| crystal | symmetry | case | theory | remark | result |
|---|---|---|---|---|---|
| gas-phase reaction Ge(allyl)Cl3 → GeCl3 + allyl | - | - | a collision-limit estimate on PBE0-D3(BJ) | not checked against measurements | log10 k$_{∞}$ (s⁻¹), upper bound, 200 °C -8.5; log10 k$_{∞}$ (s⁻¹), upper bound, 300 °C -3.7; log10 k$_{∞}$ (s⁻¹), upper bound, 400 °C -0.3 |
| amorphous SiO$_{2}$ with 4.1 OH/nm² | - | reaction O-H* + Ru(C6H6)(chd) → O-Ru(C6H6)(chd·H)* (Ru(C6H6)(chd) = (benzene)(1,3-cyclohexadiene)ruthenium) at a full inhibitor layer of acetic acid (bound by AcOH + OH* → C2H3O2* + H2O; 3.4 per nm²), less one molecule per cell,, lateral cell area 1.45 nm², under 10 Pa of gas | transition-state theory on r2SCAN+rVV10 | not checked against measurements; a spectator ligand has slipped on or left its metal; an unconfirmed saddle; one patch of a glass that a learned potential made; the product can fall back, so it assumes a further step that takes 1 s; the slab has a lower form; with estimated vibrations | log10 of the net rate per site in s⁻¹ at 150 °C, for this reaction in the absence of competing ones -19.5; log10 of the net rate per site in s⁻¹ at 250 °C, for this reaction in the absence of competing ones -18.7; log10 of the net rate per site in s⁻¹ at 350 °C, for this reaction in the absence of competing ones -18.2 |
| InGaZnO$_{4}$ in a low-density amorphous state at 5.24 g/cm³ | - | Ga atom (bonded to 5 O; 2.17 Å from the defect) at an O vacancy (charge 0; the missing O was bonded to 2 In and 1 Ga; nearest metals In at 1.7 Å, In at 1.8 Å, Ga at 2.2 Å, Ga at 2.9 Å and In at 3.4 Å) | LAK on r2SCAN geometries | such values missed their lab check; a learned potential made the glass | ⁷¹Ga quadrupole coupling C_Q (eQV_zz/h) 11.0 MHz |
| surface reaction SiCl_ads + H_ads → HCl_ads + Si_ads on Ir(111) | - | - | r2SCAN+rVV10//rev-vdW-DF2 | not checked against measurements | ΔE$_{r}$ (each adsorbed species calculated separately) 1.87 eV |
| zincblende Ge$_{0.5}$Si$_{0.5}$ | F$\bar{4}$3m | substitutional Sb impurity at the Si site, ordered host, defect in charge state +1 | HSE06 | - | interatomic separation r(Sb-Ge) for the 4 Ge atoms closest to Sb 2.60 Å; radial force constant k$_{r}$ between Sb and each of its 4 nearest Ge neighbours 7.2 eV/Å² |
| layered hexagonal Al$_{0.67}$Sc$_{0.33}$N alloyed with Mg and Ti (2.08% and 2.08% of the cation sublattice, respectively), flat layers imposed | - | fully relaxed, single Al$_{30}$Sc$_{16}$TiMgN$_{48}$ SQS | r2SCAN+rVV10 | - | Al effective coordination number 4.6; d$_{mean}$(Al), bond length 1.977 Å; Sc effective coordination number 4.9; d$_{mean}$(Sc), bond length 2.111 Å; Mg effective coordination number 4.6; d$_{mean}$(Mg), bond length 2.115 Å |
| SiI on the Mo/Si-terminated (110) surface of tetragonal MoSi$_{2}$ | - | - | optB88-vdW//rev-vdW-DF2 | the same calculation in rev-vdW-DF2 missed its lab check | ΔE$_{form}$ with SiH$_{4}$, HI and H$_{2}$ gases as the energy reference -1.86 eV |
| gallium(III) arsenide (GaAs) | F$\bar{4}$3m | P_Ga substitutional defect at a 90° Shockley partial with As core, Burgers vector 1/6⟨112⟩, line along ⟨110⟩, glide plane (111), core structure: glide set, with the double-period reconstruction, one defect per 16.0 Å of line | r²SCAN | - | d$_{NN}$(P), bulk, q = +2 2.39 Å; Lowdin charge of P, bulk defect in charge state +2 0.32 e |